{"compound": "TcLi4H6", "space_group": "C2/c", "method": "r²SCAN", "energy above the convex hull [meV per atom]": 47, "E_coh per atom [eV per atom]": 2.75, "calculated density [g/cm^3]": 2.25}
{"compound": "FeAuO4", "space_group": "I41md", "method": "r²SCAN+U", "ΔH_f [eV per atom]": -0.7}
{"compound": "Fe2V4Hf3", "space_group": "P-1", "method": "r²SCAN", "first-neighbor distance r(V–Fe) [angstrom]": 2.51, "Fe–Fe nearest-neighbor distance [angstrom]": 2.53, "first-neighbor distance r(Hf–Fe) [angstrom]": 2.92, "first-neighbor distance r(Hf–V) [angstrom]": 2.93}
{"compound": "Cs2GeI2Br2", "space_group": "I4/mmm", "method": "r²SCAN+rVV10", "first-neighbor distance r(Ge–Br) [angstrom]": 2.81, "first-neighbor distance r(Ge–I) [angstrom]": 2.90, "first-neighbor distance r(Cs–Br) [angstrom]": 3.53}
{"compound": "AlIr2TaLa", "space_group": "I-4m2", "method": "r²SCAN", "imaginary part of the dielectric constant due to interband transitions at 3 eV": 16, "imaginary part of the dielectric constant due to interband transitions at 5 eV": 13}
{"compound": "Pa2CuRbS5", "space_group": "I4/mcm", "method": "r²SCAN", "atomic volume [Å^3/atom]": 22}
{"compound": "Ti3V2B6", "space_group": "Cmmm", "method": "r²SCAN", "B–B nearest-neighbor distance [angstrom]": 1.76, "first-neighbor distance r(V–B) [angstrom]": 2.28, "first-neighbor distance r(Ti–B) [angstrom]": 2.31}
{"compound": "Sc6ZnSb2", "space_group": "P-62m", "method": "r²SCAN", "rigidity modulus [GPa]": 42.2, "Young modulus [GPa]": 106, "Poisson ratio": 0.26, "calculated density [g/cm^3]": 4.67, "bulk modulus (K) [GPa]": 71.7, "universal elastic anisotropy index": 0.22}